Simulation summary

PBEsol run on Mg2HgN2 (C2/m) finished: shear modulus (Hill average) = 32.46 GPa, Young's modulus (Hill average) = 85.16 GPa, Poisson's ratio (Hill average) = 0.312, longitudinal speed of sound in a polycrystal = 4.351 km/s, transverse speed of sound in a polycrystal = 2.276 km/s
GAM run on Ti2Ir (I4/mcm) finished: volume = 16.7 Å³ per atom
r2SCAN run on SrS2 (Immm) finished: volume = 26.8 Å³ per atom
r2SCAN run on BaMgAl (I4/mmm), +2% uniaxial strain along [110] finished: lattice constant a = 4.915 Å, lattice constant c = 16.09 Å, density = 3.225 g/cm³, mean distance to the nearest neighbour = 3.153 Å, shortest distance from Ba to its first shell of neighbours = 3.661 Å, longest distance from Ba to its first shell of neighbours = 4.280 Å
LDA run on zinc metastannate (ZnSnO3) (#12) finished: mean electron mass = 0.22 electron masses
M11 run on SrCaCdAsSb (#36) finished: calculated smallest direct gap = 5.385 eV
rev-vdW-DF2 run on ordered PbGe0.5Sn0.5 (#166) finished: density of states within about 0.2 eV of the Fermi level = 0.230 states/eV per atom
PBEsol run on Mg3Pd2Cu (#123) (remark: doubtful) finished: Drude plasma energy (in the basal plane) = 6.767 eV
r²SCAN+SOC run on Ta2W4Ru (#166) finished: energy of formation = -0.11 eV per atom
PET-OMat-S (machine-learned potential) run on Pt6AuAs (#225) finished: shear modulus (Hill average) = 17.96 GPa, Young's modulus (Hill average) = 52.36 GPa, elastic constant C11 = 217.2 GPa, elastic constant C12 = 198.8 GPa, elastic constant C44 = 27.99 GPa, Poisson's ratio (Hill average) = 0.457
r2SCAN run on Fr2BaCl4 (#139), at the lattice parameters of Fr2PbCl4 finished: lowest optical phonon at the zone centre (negative if imaginary) = -39.12 cm⁻¹
WC run on LaY3Pd4O10 (#6) (remark: doubtful: it includes the strain energy of another functional's geometry) finished: energy of mixing from La2Pd2O5 and Y2Pd2O5 in the P42/m structure = 5.790 meV/atom
HSE06 run on Hf4PtPd (P4/mmm), -1.2% uniaxial strain along [001] finished: calculated band gap = 0.00 eV
LDA run on RbAg2H2F (#139) finished: mean electron mass = 0.50 electron masses
PET-MAD-S 1.6+D3(BJ) (machine-learned potential) run on SrCu2Te2 (#139), ε_[100] = +2.4%, uniaxial finished: lowest optical phonon at the zone centre (negative if imaginary) = 40.95 cm⁻¹
r2SCAN run on SrMgS4 (#23) (remark: without LO-TO splitting) finished: top optical phonon = 462 cm⁻¹
r2SCAN run on InGa2AlAs4 (#25), +0.8% (100) biaxial strain finished: lowest optical phonon at the zone centre (negative if imaginary) = 57.27 cm⁻¹
MACE-MPA-0 (machine-learned potential) run on TaSb2N3 (#123) (remark: without LO-TO splitting) finished: top optical phonon = 411 cm⁻¹
r²SCAN+SOC run on LaAuGa2 (#166), -1.5% (0001) biaxial strain finished: density of states within about 0.2 eV of the Fermi level = 0.446 states/eV per atom, mean Fermi velocity = 5.927 10⁵ m/s, energy relative to the unstrained cell = 5.261 meV/atom, mean in-plane stress, positive in tension = -2.734 GPa
TM run on ordered Mo3Ge0.5Si0.5 (#200) finished: volume = 14.8 Å³ per atom
r2SCAN run on Sn5S2Se2Te (#160) finished: lowest optical phonon at the zone centre (negative if imaginary) = 30.58 cm⁻¹
HSE06 run on AlW2C2 (Immm) finished: volume = 11.4 Å³ per atom
MACE-MPA-0 (machine-learned potential) run on Zn2GeSiSbAs3 (#1) finished: volume = 24.2 Å³ per atom
mBJ run on Cd2Si2P3As (#5), at the lattice parameters of Mg2Si2P3As finished: calculated smallest direct gap = 1.799 eV
PET-OMAD-S (machine-learned potential) run on PbGeSi4 (#156) finished: volume = 23.3 Å³ per atom
SevenNet-0 (machine-learned potential) run on ZrRh2 (P63/mmc) finished: shear modulus (Hill average) = 18.42 GPa, Young's modulus (Hill average) = 53.42 GPa, elastic constant C11 = 224.4 GPa, elastic constant C12 = 189.9 GPa, elastic constant C13 = 127.2 GPa, elastic constant C33 = 262.6 GPa
r2SCAN run on Fe3Cu (#194) finished: volume = 11.9 Å³ per atom
PBEsol run on zircon-type ScVO4 (I41/amd) finished: highest zone-centre vibration of the computed cell = 921.8 cm⁻¹
r²SCAN+rVV10 run on CBrN (#59), under 6 GPa pressure finished: volume = 16.3 Å³ per atom
PBEsol run on K2EuCdBiSb (#24) (remark: without LO-TO splitting) finished: top optical phonon = 143 cm⁻¹
PBEsol run on NiCu3In2 (#164), +2.4% (10-10) biaxial strain finished: lowest optical phonon at the zone centre (negative if imaginary) = 74.50 cm⁻¹
BEEF-vdW run on RhIrAl2 (#225) finished: volume = 13.7 Å³ per atom